ωB97M-V//ωB97X-D3(BJ) run on ion-pair process e⁻ + Se(CF₃)₂ → [Se(CF₃)]⁻ + [CF₃]⁺ + e⁻ (gas phase) (remark: not checked against measurements) finished: thermochemical threshold at 0 K = 8.72 eV
CCSD(T)//ωB97X-D3(BJ) run on electron-attachment-induced fragmentation of vapor-phase RuF(NH₂) into Ru(NH₂)⁻ and neutral F (remark: not checked against measurements; a ground state's spin is unsure) finished: thermochemical threshold at 0 K = 4.21 eV
B2GP-PLYP-D3(BJ)//ωB97X-D3(BJ) run on gas-phase dissociative electron attachment e⁻ + GeMe3(SiMe3) → GeMe2(SiMe3) + CH3⁻ (remark: not checked against measurements) finished: thermochemical threshold at 0 K = 3.28 eV
B2GP-PLYP-D3(BJ)//ωB97X-D3(BJ) run on capture of a free electron by vapor-phase Mo(CO)₅(PF₃) with dissociation to Mo(CO)₅⁻ + PF₃ (remark: not checked against measurements) finished: thermochemical threshold at 0 K = -0.18 eV
PBE0-D3(BJ)//ωB97X-D3(BJ) run on gas-phase CO⁺ formation via e⁻ + Rh(SiH₃)(CO) → Rh(SiH₃) + CO⁺ + 2e⁻ (remark: not checked against measurements) finished: thermochemical threshold at 0 K = 16.19 eV
CCSD(T)//ωB97X-D3(BJ) run on capture of a free electron by vapor-phase VO(OH)₃ with dissociation to VO(OH)₂⁻ + OH (remark: not checked against measurements; some of this molecule's thresholds have a large triples correction) finished: thermochemical threshold at 0 K = 3.11 eV
PBE0-D3(BJ)//ωB97X-D3(BJ) run on gas-phase ion-pair formation e⁻ + TiCl2(OEt) → TiCl(OEt)⁺ + Cl⁻ + e⁻ (remark: not checked against measurements) finished: thermochemical threshold at 0 K = 8.22 eV
r²SCAN-D4//ωB97X-D3(BJ) run on gas-phase DEA pathway from (SiH₃)₂O to the fragment anion SiH₃O⁻ and its neutral counterpart SiH₃ (remark: not checked against measurements) finished: thermochemical threshold at 0 K = 2.06 eV
B2GP-PLYP-D3(BJ)//ωB97X-D3(BJ) run on gas-phase dissociative electron attachment e⁻ + GaMe(vinyl) → Ga(vinyl) + CH3⁻ (remark: not checked against measurements) finished: thermochemical threshold at 0 K = 1.40 eV
B2GP-PLYP-D3(BJ)//ωB97X-D3(BJ) run on electron-induced loss of a singly charged bromine cation from gas-phase InBrI leaving neutral InI and 2 free electrons (remark: not checked against measurements) finished: thermochemical threshold at 0 K = 13.16 eV
PBE0-D3(BJ)//ωB97X-D3(BJ) run on gas-phase dissociative ionization e⁻ + MeOCH2CH2OMe → CH3OCH2CH2O⁺ (as loosely held pieces) + CH3 + 2 e⁻, parent molecule: 1,2-dimethoxyethane finished: thermochemical threshold at 0 K = 9.43 eV
ωB97M-V//ωB97X-D3(BJ) run on gas-phase electron-impact dissociative ionization e + HfF₄(C₂H₄) → HfF₃(C₂H₄)⁺ + F + 2e (remark: not checked against measurements) finished: thermochemical threshold at 0 K = 13.21 eV